Simulation summary

ZnCd<sub>6</sub>S<sub>3</sub>Te<sub>4</sub> in R3m by r2SCAN -> mean electron mass 0.11 electron masses